Task: estimate the DFT (r2SCAN) result for Rb2CdTiO4 in I-4 (on the lattice of K2CdTiO4).
Answer: bulk modulus B 62 GPa

Task: estimate the rVV10 result for Ca2FeO3Br in P4/nmm (remark: not the ground state).
Answer: bulk modulus B 51 GPa

Task: estimate the PET-MAD-S 1.6 (machine-learned potential) result for CsY2TlTe4 in P-6m2.
Answer: bulk modulus B 30 GPa

Task: estimate the PET-OMAD-S (machine-learned potential) result for ordered SrS0.25Se0.75 in Cmmm.
Answer: bulk modulus B 48 GPa

Task: estimate the DFT (r2SCAN) result for Pd5Pt in P-62m (on the lattice of Pd5Ni).
Answer: bulk modulus B 243 GPa

Task: estimate the MACE-MPA-0+D3(BJ) (machine-learned potential) result for Cs2BiSbO4 in C2 (remark: doubtful: it relaxed to a cell whose proportions differ from the given one's by over 8%).
Answer: bulk modulus B 25 GPa

Task: estimate the PET-OMat-S (machine-learned potential) result for Hf2Ni4ZnGa in P312.
Answer: bulk modulus B 158 GPa

Q: What does MACE-MPA-0 (machine-learned potential) give for Mo4AuGeC2 in P-6m2?
A: The bulk modulus B is 187 GPa.

Q: What does MACE-MPA-0 (machine-learned potential) give for LuRu2BP in Cmcm?
A: The bulk modulus B is 184 GPa.

Task: estimate the DFT (PBEsol) result for CdInAsS in R3m.
Answer: bulk modulus B 58 GPa

Task: estimate the PET-OMat-S (machine-learned potential) result for Os4Rh5 in I4/mmm.
Answer: bulk modulus B 291 GPa

Task: estimate the SevenNet-0+D3(BJ) (machine-learned potential) result for Rb4HfO4 in I-42m.
Answer: bulk modulus B 12 GPa

Task: estimate the PET-MAD-S 1.6 (machine-learned potential) result for Ag12Sn3Au in Fmm2.
Answer: bulk modulus B 81 GPa

Task: estimate the DFT (PBEsol) result for Rh5Sn3 in Cmmm.
Answer: bulk modulus B 199 GPa

Q: What does MACE-MPA-0 (machine-learned potential) give for MnZn2InN in P4/mmm?
A: The bulk modulus B is 87 GPa.

Task: estimate the DFT (r2SCAN) result for TaFe4Cd in F-43m.
Answer: bulk modulus B 133 GPa